Calculated properties

Compound & Symmetry & System & Method & Remark & Result \\
\hline
Ti3Pt & Pm-3n & - & hybrid DFT (HSE06) & - & electronic density of states near the Fermi level (within about 0.4 eV) 0.855 states/eV per atom \\
Ag1 Hf6 Sb2 & - & (10-10) slab, slab thickness of about 13 Å, indexed in the ordered cell, Hf atoms nearest the surface replaced with Ti & DFT (r2SCAN) & - & electronic density of states near the Fermi level (within about 0.2 eV) 0.665 states/eV per atom; spin polarization around the Fermi energy 4.75 %; maximum local spin moment 1.415 μB \\
Ga3 In1 Se3 Te1 & Cm & - & rVV10 & - & bulk modulus B 27 GPa \\
Ge9 Si3 Sn4 & P1 & phosphorus substituting for germanium (site 7 of 9), 1 out of 18 & DFT (r2SCAN) & - & a-axis lattice constant 4.117 angstrom; b 7.200 angstrom; c 14.10 angstrom; average distance from the dopant site to its 4 nearest neighbors 2.508 angstrom; atomic volume change ΔΩ/Ω$_{0}$ -0.058 % \\
B2 Ga2 P3 Sb1 & P1 & selenium substituting for phosphorus (site 2 of 6), 1 out of 12 & DFT (r2SCAN) & - & a-axis lattice constant 3.698 angstrom; b 8.270 angstrom; c 9.607 angstrom; mean separation between the doped site and its nearest neighbour (NN) 2.147 angstrom; atomic volume change ΔΩ/Ω$_{0}$ 1.256 % \\
CaScZnGa & F-43m & (110) surface, 7.3 Å film & DFT (LDA) & - & electron work function 3.1 eV \\
Au1 Bi6 Pd3 Sb2 & R-3 & mercury substituting for gold, 1 out of 4 & MS-B86bl & doubtful: it includes the strain energy of another functional's geometry & energy of substitution 0.7 eV \\
Cd1 In1 Sb1 Se1 & R3m & (11-20) slab, d$_{slab}$ = 11.2 Å & DFT (PBEsol) & - & surface energy γ 0.3 J m-2 \\
Co1 Cu2 Pt1 & P4mm & - & DFT (PBEsol) & - & a-axis lattice constant 2.662 angstrom; c 6.865 angstrom; density 13.01 g cm⁻³; mean NN distance 2.507 angstrom; shortest interatomic distance 2.483 angstrom \\
PtS2 & Fd-3m & neutral Pt vacancy, 24-atom cell, S-rich & TPSS & doubtful: it includes the strain energy of another functional's geometry & energy of formation 2.7 eV \\
In1 Se3 Sn1 & P-1 & (0 0 1) slab, d$_{slab}$ = 21.6 Å & optPBE-vdW & doubtful: it includes the strain energy of another functional's geometry & surface energy γ 0.4 J m-2 \\
L12 PdCu$_{3}$ & Pm-3m & germanium substituting for palladium, 1 out of 8 & BEEF-vdW & - & electronic density of states near the Fermi level (within about 0.4 eV) 0.318 states/eV per atom \\
Ag1 Hf1 Mg1 Zr1 & P4mm & (1 1 0) slab, d$_{slab}$ = 8.9 Å & DFT (LDA) & - & calculated band gap 0.0 eV \\
AgCoCl3 & - & neutral Cl vacancy (site 1 of 3) in a sheet, 20-atom cell & r²SCAN+rVV10 & not the ground state & total magnetization of the cell 11 μB; maximum local spin moment 2.552 μB \\
As4 Ga1 In4 Sb1 & I-4m2 & (1 0 0) slab, d$_{slab}$ = 4.3 Å & DFT (r2SCAN) & - & ionization potential 4.9 eV \\
Cu1 Pt6 Zr1 & P4/mmm & neutral antisite copper on the platinum sublattice (next to 4 Cu and 8 Pt), 32-atom supercell & DFT (r2SCAN) & - & mean radial shift ⟨Δr⟩ of the defect's first neighbours (negative if inward) -0.025 angstrom; maximum change in position of a host atom 0.029 angstrom \\
Br5 Li3 Tl2 & C2/m & (0 1 0) slab, d$_{slab}$ = 8.3 Å & DFT (PBEsol) & - & CBM depth below vacuum 2.7 eV \\
GdCu2Ge2 & I4/mmm & - & DFT (PBEsol) & - & lowest q = 0 optical phonon frequency ν$_{opt}$ (minus sign if imaginary) 61.81 cm⁻¹ \\
Al4 Ca2 Cu1 Ga3 & C222 & germanium substituting for gallium (5-fold site), 1 out of 9 & PET-MAD-S 1.6 (machine-learned potential) & - & energy of substitution 0.1 eV \\
HfZr2N & R-3m & (11-20) surface, 9.6 Å film & HLE17 & - & electron work function 3.3 eV \\
orthorhombic SiSe2 & Ibam & Mn substituting for Si, 1 in 12 & BEEF-vdW & doubtful: it relaxed to a cell whose proportions differ from the given one's by over 8% & total magnetization of the cell 3.001 μB; maximum local spin moment 3.029 μB \\
Ga6 In2 S1 Se7 & - & tellurium substituting for selenium (site 1 of 7) in a sheet, 1 out of 14 & DFT (r2SCAN) & - & a-axis lattice constant 3.831 angstrom; b 13.30 angstrom; distance between the outermost atomic planes 5.321 angstrom; average distance from the dopant site to its 3 nearest neighbors 2.641 angstrom; ΔA$_{atom}$/A$_{atom}$ 1.018 % \\
Ga3 Mg1 Sn4 Sr2 & C222 & neutral tin vacancy (site 3 of 3), 30-atom supercell & DFT (r2SCAN) & - & electronic density of states near the Fermi level (within about 0.4 eV) 0.380 states/eV per atom \\
MgMnAu2 & P4/mmm & (110) surface, 11.3 Å film & DFT (r2SCAN) & - & electronic density of states near the Fermi level (within about 0.2 eV) 0.371 states/eV per atom; spin polarization around the Fermi energy -19.18 %; maximum local spin moment 4.323 μB \\
Ag1 In2 Na1 Te4 & I-4 & lead substituting for silver, 1 out of 4 & DFT (LDA) & doubtful: it includes the strain energy of another functional's geometry & energy of substitution 0.8 eV \\
Sb2AsSe2 & C2/m & - & HSE06+D3 & - & calculated band gap 0.3 eV \\
Ca1 Se3 Sn2 & C2/m & (0 1 0) slab, d$_{slab}$ = 12.7 Å & DFT (r2SCAN) & - & surface energy γ 0.4 J m-2 \\
Sn3GeSi6 & Cm & P substituting for Si (site 3 of 6), 1 in 18 & PBE0 & doubtful & total magnetization of the cell 0.500 μB; maximum local spin moment 0.036 μB \\
Ca2Cu3Zn & P63/mmc & - & DFT (PBEsol) & - & lowest q = 0 optical phonon frequency ν$_{opt}$ (minus sign if imaginary) 81.35 cm⁻¹ \\
Cu2 La1 Ni1 & P-1 & (0 0 1) slab, d$_{slab}$ = 18.0 Å & DFT (r2SCAN) & - & mean NN distance 2.546 angstrom; z$_{max}$ − z$_{min}$ of the slab's atomic positions 16.00 angstrom; shortest interatomic distance 2.391 angstrom \\
Ti2PdN & P63/mmc & (11-20) surface, 5.9 Å film & DFT (PBEsol) & - & surface energy γ 2.3 J m-2 \\
Ca3 O6 Ru1 & R-3 & - & r²SCAN+D3(BJ)-ATM & - & maximum local spin moment 1.299 μB \\